Simulation summary

Q: What does LDA (VWN) give for LaAu in Cmcm (at a (001) biaxial strain of -0.5%)?
A: The density of states within about 0.4 eV of the Fermi level is 0.825 states/eV per atom.

Task: estimate the GGA-PBEsol result for GaNO4 in I-4.
Answer: calculated smallest direct gap 5.010 eV

Task: estimate the GGA-PBEsol result for the (010) surface of monoclinic ZrO2 (thickness t = 10.4 Å).
Answer: surface energy 2.46 J/m²
When ZrO2 (monoclinic, P21/c) is measured, the mean surface energy is 3.4 J/m² (surface enthalpy, anhydrous surface, averaged over facets, calorimetry on nanoparticles).

Q: What does LDA give for the (010) surface of FeNiB2 in Pmn21 (5.1 Å film) (remark: doubtful)?
A: The mean distance to the nearest neighbour is 1.904 Å, the distance between the film's outermost nuclei is 3.911 Å and the shortest distance between two atoms is 1.801 Å.

Q: What does rev-vdW-DF2 give for the (001) surface of C49 HfSi2 (thickness t = 9.1 Å)?
A: The work function is 4.57 eV.
Experiment gives HfSi2 (Cmcm) a work function of 4.51 eV (298 K).

Q: What does HSE06@PBE give for the (010) surface of Ga2Te3 in Cc (thickness t = 6.4 Å)?
A: The ionization energy is 5.41 eV.

Q: What does GGA-PBEsol give for GaSbSeTe2 in Imm2?
A: The volume is 26.5 Å³ per atom.

Task: estimate the PW91 result for Al3GaB2P6 in Pm (remark: doubtful: it includes the strain energy of another functional's geometry).
Answer: energy of mixing from Ga2BP3 and Al2BP3 in the Pm structure 3.543 meV/atom

Q: What does HSEsol give for SbSeI in P21/c?
A: The calculated widest gap near the Fermi level is 1.881 eV and the calculated gap between filled and empty levels is 1.881 eV.
Measurements on SbSeI (Pnma) find a band gap of 1.7 eV.

Task: estimate the GGA-PBEsol result for the (100) surface of TiMoN in I-4m2 (thickness t = 8.4 Å).
Answer: work function 3.80 eV

Task: estimate the MS2 result for a (110)-cut slab of InN (t ≈ 11 Å, outermost In atoms replaced with B).
Answer: ionization energy 6.12 eV

Task: estimate the vdW-DF-C09 result for a 2D slab of ScSbSeTe2 in R3m (thickness of 3 layers) (remark: doubtful).
Answer: work function 3.30 eV

Task: estimate the GGA-PBEsol result for InScO3 in R3c.
Answer: elastic constant C44 71.23 GPa, Poisson's ratio (Hill average) 0.322, longitudinal speed of sound in a polycrystal 6.890 km/s, transverse speed of sound in a polycrystal 3.527 km/s and elastic Debye temperature 511.8 K

Task: estimate the MACE-MPA-0 (machine-learned potential) result for neutral interstitial Li (Li_i) in Föppl-structure LiO (supercell of 32 atoms, under oxygen-rich conditions).
Answer: formation energy 2.23 eV

Task: estimate the RPBE result for Co2TaNb5S12 in P321.
Answer: density of states within about 0.4 eV of the Fermi level 0.475 states/eV per atom

Q: What does GGA-PBEsol give for K substituting for Cs in CsRb3 in Fm-3m (1 in 8)?
A: The substitution energy is 0.05 eV.

Q: What does GGA-PBE give for the (100) surface of WGeSi in I4mm (thickness t = 8.1 Å)?
A: The density of states within about 0.2 eV of the Fermi level is 0.551 states/eV per atom.

Q: What does GGA-PBEsol give for HfSnSe4 in Imma (remark: doubtful: it includes the strain energy of another functional's geometry)?
A: The formation energy is -0.77 eV per atom.

Q: What does HSE06+D3(BJ)-ATM give for CsErSe4 in P4/nbm (remark: not the ground state)?
A: The magnetic moment is 0.50 μB per atom.

Q: What does GGA-PBE give for the (11-20) surface of Nb3VC2 in P3m1 (thickness t = 7.7 Å)?
A: The surface energy is 2.92 J/m².

Task: estimate the r²SCAN result for the (010) surface of Lu2AlGaB8 in Amm2 (9.2 Å film).
Answer: mean distance to the nearest neighbour 1.961 Å, distance between the film's outermost nuclei 8.167 Å and shortest distance between two atoms 1.703 Å

Q: What does GGA-PBEsol give for a (010)-cut slab of NiSi (t ≈ 8 Å, outermost Ni atoms replaced with Pt)?
A: The work function is 5.05 eV.

Task: estimate the GGA-PBE result for the (010) surface of Ru2PAs in Pmc21 (thickness t = 19.4 Å).
Answer: surface energy 1.87 J/m²

Q: What does GGA-PBEsol give for the (111) surface of fluorite-type CoSi2 in Fm-3m (9.2 Å film)?
A: The work function is 5.22 eV.
Experimentally, CoSi2 (Fm-3m) has a work function of 4.4 eV (approximate mid-value of reported values).